Simulation summary

Compound & Space group & Method & Result \\
\hline
triclinic Co3Fe4P6O24 & #2 & r²SCAN+U & electrons per atom (filled shells, Co 3d) 7.2; band centre from the valence band top (filled shells, Co 3d) -2.38 eV; electrons per atom (filled shells, Fe 3d) 5.6; band centre from the valence band top (filled shells, Fe 3d) -6.32 eV; electrons per atom (filled shells, P 3p) 1.0; band centre from the valence band top (filled shells, P 3p) -5.76 eV \\
rhombohedral CuSr2O2Cl & #166 & r2SCAN meta-GGA & electrons per atom (filled shells, Cu 3d) 9.5; band centre from the valence band top (filled shells, Cu 3d) -1.19 eV; electrons per atom (filled shells, O 2p) 5.3; band centre from the valence band top (filled shells, O 2p) -2.64 eV; electrons per atom (filled shells, Cl 3p) 5.8; band centre from the valence band top (filled shells, Cl 3p) -4.15 eV \\